Computed values

crystal	symmetry	theory	atomic volume [A^3/atom]
CdHgS2	P3m1	r²SCAN+D3(BJ)	25.5
half-Heusler LiZnAs	-	PBEsol+D3	16.6